DFT results

SevenNet-l3i5 (machine-learned potential) predicts that ordered Ta0.75Nb0.25NO (#5) has a transverse wave speed cT in a polycrystalline solid of 2.555 km s⁻¹ and a ΘD (elastic) of 361.7 K.
DFT (PBEsol) predicts that zirconium titanium tungsten silicide (Zr3TiWSi3) (#188) has a density of states N(E) averaged over approximately EF ± 0.4 eV of 0.605 states/eV per atom.
DFT (r2SCAN) gives the (100) facet of Zr2Sn intermetallic (#129) (slab thickness = 6.1 Å) a mean NN distance of 2.926 Å, a slab thickness d between the centres of the outermost atoms of 4.381 Å and a min. internuclear distance of 2.824 Å.
DFT (LDA) predicts that the (100) facet of Mg2LaZn2 intermetallic (#139) (slab thickness = 8.6 Å) has a WF of 3.49 eV.
hybrid DFT (HSE06) predicts that a neutral Cl vacancy in Mn2SCl2 (C2/m) (30-atom cell) has a calculated max. energy gap near EF of 3.289 eV and a calculated gap between the highest occupied and lowest unoccupied levels of 0.000 eV.
hybrid DFT (HSE06) gives the (001) facet of zirconium germanide (ZrGe3) (#63) (slab thickness = 11.5 Å) (remark: doubtful: it includes the strain energy of another functional's geometry) a γ_surf of 1.06 J m⁻².
hybrid DFT (HSE06) gives a neutral arsenic monovacancy in GaBAsSb (#25) (vs. pure elements, 32 atoms/cell) (remark: doubtful: it includes the strain energy of another functional's geometry) a defect formation energy of 1.10 eV.
DFT (PBEsol) predicts that HfTi3Al2 (P-3m1) has a bulk modulus B0 of 120 GPa.
hybrid DFT (HSE06) predicts that a 2D sheet of MgPSe3 has a lattice parameter a of 6.415 Å and a geometric thickness (center to center of the outermost atoms) of 3.422 Å.
DFT (PBEsol) gives Y5SbBi4 (#71) a V/N of 30.0 Å^3/atom.
rMGGAC predicts that a sulfur-on-selenium substitution (3-fold site) in a sheet of Bi2Se2Te (25% S doping) has a calculated max. energy gap near EF of 1.617 eV and a calculated gap between the highest occupied and lowest unoccupied levels of 1.617 eV.
mBEEF gives the (100) facet of TiPtPdAu intermetallic (#119) (slab thickness = 3.9 Å) a WF of 5.19 eV.
DFT (LDA) predicts that a neutral B interstitial in YCu11Zn (P-1) (26-atom cell) has a density of states N(E) averaged over approximately EF ± 0.4 eV of 0.403 states/eV per atom.
hybrid DFT (HSE06) predicts that the (100) facet of scandium palladium germanide (ScPd7Ge2) (#139) (slab thickness = 8.0 Å) (remark: doubtful: it includes the strain energy of another functional's geometry) has a γ_surf of 1.38 J m⁻².
DFT (LDA) gives IrRhCoAl3 intermetallic (#99) (remark: doubtful: it includes the strain energy of another functional's geometry) an E_f of -0.92 eV atom⁻¹.
DFT (PBEsol) predicts that the (010) facet of yttrium copper germanide (Y2CuGe6) (#38) (slab thickness = 8.0 Å) has a calculated bandgap of 0.00 eV.
HSE12 predicts that a (110)-oriented film of HfFeRhAl intermetallic (thickness ≈ 9 Å, Tl substituted for the outermost Al) (remark: doubtful) has a WF of 4.13 eV.
hybrid DFT (HSE06) predicts that a (010)-oriented film of lithium lead oxide (Li2PbO3) (with a thickness of about 14 Å) has a calculated lowest direct band-gap energy E_dir of 2.514 eV.
DFT (LDA) gives Bi2O2BrI (P4mm) a conduction-band effective mass of 0.36 mₑ.
r²SCAN-L predicts that a neutral Pt vacancy (12-fold site) in YPt3P (I4mm) (25-atom cell) has a density of states N(E) averaged over approximately EF ± 0.4 eV of 0.484 states/eV per atom.
DFT (r2SCAN) predicts that the (100) surface of La6AgGa (I4/mmm) (13.3 Å film) has a WF of 2.89 eV.
DFT (r2SCAN) predicts that an oxygen-on-nitrogen substitution (next to 1 Li, 1 Nb and 4 Sc) in lithium scandium niobium nitride (LiSc2NbN4) (#42) (substitution level 1/16) has a lattice parameter a of 6.195 Å, a unit-cell parameter b of 9.035 Å, a cell length c of 6.205 Å, an average nearest-neighbor distance at the 6-coordinate dopant site of 2.263 Å and a change in cell volume per atom of -0.688 %.
DFT (PBEsol) gives the (001) facet of CoPt5Ni6 intermetallic (#71) (slab thickness = 16.8 Å) a WF of 5.36 eV.
MS-B86bl predicts that the (110) facet of MnNiSn intermetallic (#216) (slab thickness = 10.2 Å) has a density of states N(E) averaged over approximately EF ± 0.2 eV of 0.534 states/eV per atom and a maximum local spin moment of 4.088 μB.
DFT (LDA) predicts that a hydrogen-on-fluorine substitution in potassium thallium gallium fluoride (K2TlGaF6) (#148) (substitution level 1/18) (remark: doubtful: it includes the strain energy of another functional's geometry) has a ΔE_sub of 4.10 eV.
DFT (PBEsol) gives Li8S3O (#221) (remark: doubtful: the cell and its end members may not have kept one structure) a ΔH_mix relative to Li2S (Fm-3m) and Li2O (Fm-3m) of 78.80 meV per atom.
DFT (r2SCAN) gives a neutral platinum monovacancy in La2PtZn3Ga4 intermetallic (#115) (supercell size: 40 atoms) a mean outward displacement of first-shell atoms from the defect site of 0.013 Å and a greatest distance moved by any host atom of 0.050 Å.
DFT (r2SCAN) predicts that Sc3Se2S2 (#2) has a lattice parameter a of 3.730 Å, a unit-cell parameter b of 6.455 Å, a cell length c of 6.581 Å, a density of 3.961 g/cm³, a mean NN distance of 2.634 Å and an average distance d_avg from Sc to the 6 nearest atoms of 2.649 Å.
DFT (r2SCAN) predicts that a lead-on-aluminum substitution in ZrNiCuAl intermetallic (#216) (substitution level 1/8) has a density of states N(E) averaged over approximately EF ± 0.4 eV of 0.391 states/eV per atom.
r²SCAN+SOC gives strontium rhodium phosphide (SrRh2P2) (#139) a density of states N(E) averaged over approximately EF ± 0.4 eV of 0.624 states/eV per atom.
DFT (r2SCAN) predicts that the (0001) surface of Sr3RhN3 (P63/m) (5.3 Å film) has a γ_surf of 0.74 J m⁻².
DFT (PBEsol) predicts that a neutral Pt vacancy in MnPtPd2 (P4/mmm) (32-atom cell) has a density of states N(E) averaged over approximately EF ± 0.4 eV of 0.985 states/eV per atom, a spin polarization near the Fermi level of 20.74 %, a total magnetization of the cell of 34.33 μB and a maximum local spin moment of 3.890 μB.